Within GGA-PBEsol, LiBi6Se8 (R-3) is found to have a theoretical density of 7.719 g/cm3, a ⟨dNN⟩ of 2.845 Å, a unit-cell parameter a of 8.890 Å, a c-axis lattice parameter of 17.84 Å and an average distance from the Bi site to its 9 nearest neighbors of 3.202 Å.
Within r2SCAN meta-GGA, HfTi2W3N6 (P3m1) is found to have a theoretical density of 12.31 g/cm3, a ⟨dNN⟩ of 2.174 Å, a unit-cell parameter a of 2.890 Å, a c-axis lattice parameter of 16.96 Å and an average distance from the W site to its 6 nearest neighbors of 2.200 Å.
Within GGA-PBE, Ba2ZrTe4 (I4/mmm) is found to have a theoretical density of 5.263 g/cm3, a ⟨dNN⟩ of 3.017 Å, a unit-cell parameter a of 5.603 Å, a c-axis lattice parameter of 17.61 Å and an average distance from the Te site to its first coordination shell of 2.849 Å.
Within PBE+D3(BJ), SnMoSe2Te2 (P-6m2) is found to have a theoretical density of 7.280 g/cm3, a ⟨dNN⟩ of 2.894 Å, a unit-cell parameter a of 3.319 Å, a c-axis lattice parameter of 15.01 Å and an average distance from the Sn site to its 6 nearest neighbors of 3.251 Å.
Experimentally, PbSnS2 (teallite, Pnma) has a density of 6.36 g/cm³ (measured specific gravity). Within GGA-PBE, PbSnS2 (R-3m) is found to have a theoretical density of 6.244 g/cm3, a ⟨dNN⟩ of 2.944 Å, a unit-cell parameter a of 4.185 Å, a c-axis lattice parameter of 20.51 Å and an average distance from the Sn site to its 6 nearest neighbors of 2.928 Å.
Within PBE+D3(BJ), ordered WS0.5Se1.5 (P-6m2) is found to have a theoretical density of 9.191 g/cm3, a ⟨dNN⟩ of 2.493 Å, a unit-cell parameter a of 3.245 Å and a c-axis lattice parameter of 25.23 Å.
Within r2SCAN meta-GGA, KGaSiO4 (P6_3) is found to have a theoretical density of 3.209 g/cm3, a ⟨dNN⟩ of 1.839 Å, a unit-cell parameter a of 5.185 Å, a c-axis lattice parameter of 8.931 Å and an average distance from the Ga site to its 4 nearest neighbors of 1.827 Å.
MnPtNi6 (Fm-3m) (+2.25% [001] uniaxial strain) was studied in GGA-PBEsol, where its theoretical density equals 10.98 g/cm3, its ⟨dNN⟩ equals 2.499 Å, its d_min(Ni–first shell) equals 2.499 Å, its longest Ni–neighbour distance in the first coordination sphere equals 2.538 Å and its strain averaged over the two transverse directions equals -0.788 %.
Ga2AlP3 (Cc) was studied in GGA-PBEsol, where its theoretical density equals 3.550 g/cm3, its ⟨dNN⟩ equals 2.357 Å, its unit-cell parameter a equals 6.673 Å, its b lattice parameter equals 11.56 Å, its c-axis lattice parameter equals 6.673 Å and its lattice parameter β (conventional cell) equals 109.5 degrees.
TaSi5Ge6 (C2) was studied in GGA-PBEsol, where its theoretical density equals 4.759 g/cm3, its ⟨dNN⟩ equals 2.413 Å, its unit-cell parameter a equals 12.54 Å, its b lattice parameter equals 5.640 Å, its c-axis lattice parameter equals 7.879 Å and its lattice parameter β (conventional cell) equals 108.5 degrees.
When InSb (F-43m) is measured, the density is 5.775 g/cm³ (298 K). Within GGA-PBEsol, InSb (Pa-3) is found to have a theoretical density of 6.290 g/cm3, a ⟨dNN⟩ of 2.825 Å, a unit-cell parameter a of 7.935 Å and an average distance from the Sb site to its 4 nearest neighbors of 2.854 Å.
K3BiNb2O9 (P4mm) was studied in GGA-PBE, where its theoretical density equals 5.250 g/cm3, its ⟨dNN⟩ equals 2.186 Å, its unit-cell parameter a equals 4.101 Å, its c-axis lattice parameter equals 12.34 Å and its average distance from the Bi site to its 6 nearest neighbors equals 2.103 Å.